DFT results

Calculations on an O atom (of a hydroxyl; neighbours Ga at 1.91 Å (which has 4 O), In at 2.29 Å (6 O), In at 2.33 Å (6 O); H at 0.991 Å; 0.99 Å from the defect) at interstitial H (charge +1; as a hydroxyl; nearest metals Ga at 2.4 Å, Ga at 2.5 Å, In at 2.5 Å, Ga at 2.6 Å and In at 2.8 Å) in amorphous In-Ga-O with In:Ga = 1:2 with r2SCAN meta-GGA (remark: not checked against measurements; a learned potential made the glass; without the cell's charged background, about 0.2 eV higher per unit of positive charge; with the core hole its sign may differ) yield an initial-state O 1s core-level binding energy shift relative to the O average in the defect-free film of 1.24 eV and an initial-state O 1s core-level shift (CLS) from the same atom's binding energy in the pristine structure of 1.85 eV.
With r2SCAN meta-GGA, we obtain for Sn-substituted diamond (Fd-3m, Sn/(Sn+C) = 1.56%, Sn content 2.8×10²¹ cm⁻³) (periodically doped with neutral impurities, r2SCAN cell parameters from before doping, excluding SOC) (remark: not checked against measurements) a doping-induced shift of the lowest level of the split conduction band edge of -0.094 eV, a spectral weight of the lowest level of the split conduction band edge of 47 %, a shift of the second-lowest split CBM level upon doping of 0.036 eV and a fraction of conduction-band-edge spectral weight in the second lowest of the split levels of 44 %.
Calculations on Cr diffusing by the vacancy mechanism in hexagonal HfB<sub>2</sub> (No. 191) (on the Hf sublattice, in a pair with one Hf vacancy) with r2SCAN meta-GGA (remark: this method missed its lab check; may not be converged with the cell's size) yield a Q at fixed vacancy concentration of 5.49 eV.
Calculations on a vacancy of N next to interstitial H in β-Si3N4 (P63/m) (on the N site with 3 Si neighbours at a mean 1.74 Å, net spin 1 μB at charge -1 and 0 μB at charge -2, in a metastable form at charge -1) with HSE06 + one-dimensional multiphonon theory (remark: one charge is never the lowest (negative U); other routes probably dominate; such values missed their lab check badly, and real capture can be far faster) yield an electron-capture cross section of the -1 charge state at 300 K, direct multiphonon process of 1.6e-24 cm², an electron-capture cross section of the -1 charge state at 450 K, direct multiphonon process of 1.2e-23 cm², a nonradiative electron capture coefficient at 300 K, direct multiphonon emission, for a center initially in charge state -1 of 2.2e-17 cm³/s and an activation energy of the electron capture cross-section near 300 K, charge state -1 of 0.12 eV.
Calculations on the reaction 6 Cu(s) + O3(g) → 3 Cu2O(s) with RPBE//rev-vdW-DF2 (remark: not checked against measurements) yield a ΔE<sub>el</sub> for the reaction of -4.46 eV, a reaction free energy at 200 °C with each gas at 1 bar of -3.70 eV, a reaction free energy at 300 °C with each gas at 1 bar of -3.56 eV and a reaction free energy at 400 °C with each gas at 1 bar of -3.41 eV.
Calculations on a Zn atom (bonded to 5 O; to 4 O without the defect; 2.50 Å from the defect) at interstitial H (charge -1; as a hydroxyl; nearest metals Zn at 2.5 Å, In at 2.7 Å, In at 2.8 Å, In at 3.0 Å and Zn at 3.1 Å) in amorphous oxide with a metal composition of In:Ga:Zn = 2:1:2 with r2SCAN meta-GGA (remark: such values missed their lab check; a learned potential made the glass; metals trap two of the electrons, and in HSE06 such forms are almost never as stable as charge +1; includes a lasting rearrangement of the glass) yield an electric quadrupole interaction constant C_Q(⁶⁷Zn) of -17.2 MHz and an EFG tensor asymmetry of 0.42.
With RPBE on r²SCAN geometries, we obtain for the Si primary knock-on atom (PKA) in SiO<sub>2</sub> (α-quartz structure, PKA coordinated by 4 O, 180-atom supercell, T = 0 K, recoil direction ~3° from [0001] and 42° from the direction to a bonded neighbor, impact parameter 0.9 Å to the O atom 4.3 Å ahead, single trajectory at a PKA energy of 46.9 eV) (remark: not checked against measurements) an E<sub>stored</sub> (relaxed defect configuration) of 16.88 eV.
Calculations on the splitting of the silicon model compound Si(SiH<sub>3</sub>)F<sub>2</sub>-SiH<sub>3</sub> at the Si-Si bond by the F⁻ anion in water (microsolvated by 4 extra waters, 1 mol/L etchant, associative route) with ωB97M-V/SMD//B3LYP-D4 (remark: this method missed its lab check) yield an E<sub>elec</sub>(RC) rel. to isolated reactants of -42.0 kJ/mol, an electronic energy of the first intermediate (adduct) relative to the separated reactants of -82.1 kJ/mol, an electronic energy of the second intermediate (bond cleaved, new group on the central atom) relative to the separated reactants of -17.5 kJ/mol, an electronic energy of the third transition state relative to the separated reactants (Si-O forms and 2 H transfers) of 1.9 kJ/mol and a relative electronic energy of the product complex (separated reactants set to zero) of -192.8 kJ/mol.
With r2SCAN meta-GGA, we obtain for an O atom (bonded to 4 Ga; 2.43 Å from the defect) at an O vacancy (charge +2; the missing O was bonded to 1 In and 2 Ga; nearest metals Ga at 2.2 Å, Ga at 2.4 Å, Ga at 2.8 Å, Ga at 2.8 Å and In at 2.9 Å) in amorphous In-Ga-O with In:Ga = 1:5 (remark: such values missed their lab check; a learned potential made the glass) a ¹⁷O quadrupole coupling constant (C_Q) of 3.51 MHz and an EFG tensor asymmetry of 0.49.
With RPBE on rescaled r²SCAN geometries, we obtain for a freestanding NW (wire axis ∥ [110], D = 0.94 nm) of tetragonal Al<sub>3</sub>Ti (No. 139) (D0₂₂ structure, 24 atoms per repeat, Al<sub>18</sub>Ti<sub>6</sub>, 300 K, current along the wire axis) (remark: not checked against measurements) a G<sub>ball</sub> (ΔE<sub>F</sub> = -0.2 eV) of 3.80 G₀, a G<sub>ball</sub> (ΔE<sub>F</sub> = -0.1 eV) of 3.51 G₀, a G<sub>ball</sub> (ΔE<sub>F</sub> = +0.1 eV) of 2.94 G₀ and a G<sub>ball</sub> (ΔE<sub>F</sub> = +0.2 eV) of 3.37 G₀.
Calculations on an O atom (bonded to 3 Ga; 3.43 Å from the defect) at interstitial H (charge -1; as a hydroxyl; nearest metals Ga at 2.4 Å, Ga at 2.4 Å, Ga at 2.9 Å, Ga at 3.3 Å and Ga at 3.4 Å) in amorphous Ga2O3 with LAK on r²SCAN geometries (remark: such values missed their lab check; a learned potential made the glass; metals trap two of the electrons; includes a lasting rearrangement of the glass) yield a ¹⁷O quadrupole coupling constant (C_Q) of 5.15 MHz.
With r²SCAN+rVV10, we obtain for the reaction Ge-H* + Ti(NMe2)4 → Ge-Ti(NMe2)3* + HNMe2 (ligand exchange on a hydrogen-ended surface) on Ge(111) with each top-layer Ge atom bearing one H (1.25 nm² supercell) a ΔE<sub>ZPE</sub> of the overall reaction, from separated reactants to separated products of 0.11 eV.
Calculations on the reaction SiHCl3* → SiHCl2* + Cl* on Si-terminated C54-TiSi2(111) precovered with 5.9 I per nm² (1.36 nm² cell) with rev-vdW-DF2 (remark: this method missed its lab check on clean surfaces' barriers; the surface itself rearranges; an adsorbed state may be short-lived; the layer has a lower arrangement that the search missed; only an estimate, as no saddle converged) yield an activation barrier for the back reaction starting from separately adsorbed products of 1.55 eV.
Calculations on SiH<sub>2</sub>I<sub>2</sub>(ads) → SiH<sub>2</sub>I(ads) + I(ads) on Si-terminated tetragonal MoSi<sub>2</sub>(112), (CH<sub>3</sub>)<sub>3</sub>CN-precovered at 2.4 nm⁻² (supercell area of 1.65 nm²) with harmonic transition-state theory on rev-vdW-DF2 (remark: this method missed its lab check on clean surfaces' barriers) yield a log10 k<sub>fwd</sub> (s⁻¹) at 200 °C of 7.5, a log10 k<sub>fwd</sub> (s⁻¹) at 300 °C of 8.3, a log10 k<sub>fwd</sub> (s⁻¹) at 400 °C of 8.9 and a base-10 logarithm of the per-site reverse rate constant in s⁻¹ at 300 °C and unit coverages of -0.1.
With HISS, we obtain for a Ru-for-Si substitution (RuSi) in 4H-SiC (at the h site of Si, total magnetic moment 0 μ_B for q = 0 and 1 μ_B for q = -1) a configuration coordinate displacement ΔQ for the 0/-1 transition of 0.61 amu^½ Å and a ΔR<sub>max</sub> between charge states 0 and -1 of 0.09 Å.
Calculations on the ligand transfer Cl* + Htfac → tfac* + HCl (tfac = trifluoroacetylacetonate), which hands tfac to a top Hf atom (originally bonded to 4 O and 3 Cl) on Cl-terminated (-111) surface of monoclinic HfO<sub>2</sub> with 9.2 Cl atoms per nm² (1.31 nm² supercell) with rev-vdW-DF2//r²SCAN+rVV10 (remark: r2SCAN+rVV10 missed its lab check on barriers; a higher saddle may lie on the way; a lower path may exist; includes the strain of a crowded layer) yield an activation barrier relative to the adsorbed state of 1.36 eV, a relative energy of the transition state, with the separated reactants as zero of 0.90 eV and a highest overall barrier between any state and a later state, with the desorption step counted of 1.36 eV.
Calculations on an O atom (bonded to 1 In and 3 Zn at 1.96 to 2.37 Å) in amorphous In-Zn-O with In:Zn = 1:3 (quenched sample no. 6, free of defects) with r²SCAN with semicore states (remark: such values missed their lab check; a learned potential made the glass) yield a ¹⁷O quadrupole coupling constant (C_Q) of -1.87 MHz.
With LAK on r²SCAN geometries, we obtain for a Ga atom (bonded to 4 O; 3.38 Å from the defect) at interstitial H (charge +1; as a hydroxyl; nearest metals Ga at 2.4 Å, Zn at 2.7 Å, Ga at 2.8 Å, Zn at 2.8 Å and Ga at 3.4 Å) in amorphous Ga-Zn-O with Ga:Zn = 1:1 (remark: such values missed their lab check; a learned potential made the glass) a C_Q(⁷¹Ga) of 21.3 MHz.
With LAK on r²SCAN geometries, we obtain for an O atom (bonded to 2 Ga and 1 Zn; 2.81 Å from the defect) at an O vacancy (charge +2; the missing O was bonded to 3 Ga; nearest metals Ga at 2.3 Å, Ga at 2.4 Å, Ga at 2.7 Å, Zn at 2.9 Å and Ga at 3.1 Å) in amorphous Ga-Zn-O with Ga:Zn = 2:1 (remark: such values missed their lab check; a learned potential made the glass; includes a lasting rearrangement of the glass; the sign means little, as η is near 1) a ¹⁷O quadrupole coupling constant (C_Q) of -3.20 MHz.
With rev-vdW-DF2, we obtain for H<sub>2</sub>* on cod-precovered Ru(0001) (1.9 cod/nm²) (1.59 nm² cell, cod: 1,5-cyclooctadiene) (remark: an adsorbed state may be short-lived; only a state on top of the layer, and a chemisorbed one may have been missed) a total net Bader charge summed over the adsorbate atoms of -0.02 e, a work function change upon adsorption, ΔΦ of -0.03 eV and a largest harmonic frequency of the adsorbed species of 4200 1/cm.
With r2SCAN meta-GGA, we obtain for an In atom (with a share of the trapped electrons; neighbours O at 2.14, 2.20, 2.21, 2.24 and 2.65 Å; nearest metal In at 2.67 Å; 5.9 Å from the defect) at interstitial H (charge -1; as a hydroxyl; nearest metals Ga at 2.4 Å, Zn at 2.4 Å, In at 2.5 Å, In at 2.8 Å and Ga at 3.3 Å) in amorphous InGaZnO<sub>4</sub> generated with a cooling rate of 3 K/ps (remark: such values missed their lab check, which had only other elements; a learned potential made the glass; it may ionize in a larger cell; metals trap two of the electrons, and in HSE06 such forms are almost never as stable as charge +1; includes a lasting rearrangement of the glass; the sign means little, as η is near 1) a ¹¹⁵In nuclear quadrupole coupling constant (C_Q) of 149 MHz and an EFG tensor asymmetry of 0.99.
With HSE06 on r²SCAN geometries, we obtain for an In atom (bonded to 5 O; 3.85 Å from the defect) at an O vacancy holding one H (charge -1; as H on metal; the missing O was bonded to 1 In and 3 Zn; nearest metals Zn at 1.9 Å, Zn at 2.0 Å, Zn at 2.1 Å, In at 2.6 Å and Zn at 3.1 Å) in amorphous In-Zn-O with In:Zn = 1:5 (remark: such values missed their lab check, which had only other elements; a learned potential made the glass; metals trap two of the electrons, and in HSE06 such forms are almost never as stable as charge +1) a ¹¹⁵In nuclear quadrupole coupling constant (C_Q) of -43 MHz.
Calculations on a single sulfur adatom on bare TiN(111) ending in Ti with rev-vdW-DF2 (remark: the same calculation in r2SCAN+rVV10 missed its lab check on barriers; the program warned about an electronic state) yield a lowest hopping diffusion barrier of 0.166 eV.
Calculations on SiF<sub>4</sub>(a) → SiF<sub>3</sub>(a) + F(a) on the Ir(100) facet with RPBE//rev-vdW-DF2 (remark: the reactant is unbound in this method, so this means little) yield an energy barrier for the surface reaction from the adsorbed initial state of 1.23 eV.